Computed values

At the SCAN level, a (112̄0)-oriented NaSbSeTe surface in R3m, No. 160 (slab thickness = 4.2 Å) shows an ionization energy of 4.7 eV. At the r²SCAN level, InAlMg₄B₁₂ in Immm, No. 71 shows a density of states within about 0.4 eV of the Fermi level of 0.152 states/eV per atom.